As1 Ge1 Rh2 (space group #11)
functional: r2SCAN meta-GGA
absorption of a small sphere in water (400 to 700 nm): 10 μm²/μm³
absorption of a small sphere in water (700 to 1350 nm): 3.3 μm²/μm³

La1 Mg1 Pd4 Zn2 (space group #166)
functional: r2SCAN meta-GGA
absorption of a small sphere in water (400 to 700 nm): 25 μm²/μm³
absorption of a small sphere in water (700 to 1350 nm): 4.1 μm²/μm³

Co1 Ga2 Ni9 (space group #123)
functional: r2SCAN meta-GGA
absorption of a small sphere in water (400 to 700 nm): 15 μm²/μm³
absorption of a small sphere in water (700 to 1350 nm): 3.0 μm²/μm³

As1 Ba1 Pd2 Sn1 (space group #139)
functional: r2SCAN meta-GGA
absorption of a small sphere in water (400 to 700 nm): 28 μm²/μm³
absorption of a small sphere in water (700 to 1350 nm): 8.1 μm²/μm³

Ba2 Ge1 Pd6 Sn1 (space group #12)
functional: r2SCAN meta-GGA
absorption of a small sphere in water (400 to 700 nm): 19 μm²/μm³
absorption of a small sphere in water (700 to 1350 nm): 7.1 μm²/μm³

ZrNiSi2 (space group Immm)
functional: r2SCAN meta-GGA
absorption of a small sphere in water (400 to 700 nm): 12 μm²/μm³
absorption of a small sphere in water (700 to 1350 nm): 4.8 μm²/μm³

Fe1 Nb2 Pd1 (space group #123)
functional: r2SCAN meta-GGA
absorption of a small sphere in water (400 to 700 nm): 12 μm²/μm³
absorption of a small sphere in water (700 to 1350 nm): 3.5 μm²/μm³

iridium monoboride (space group #187)
functional: r2SCAN meta-GGA
absorption of a small sphere in water (400 to 700 nm): 12 μm²/μm³
absorption of a small sphere in water (700 to 1350 nm): 5.0 μm²/μm³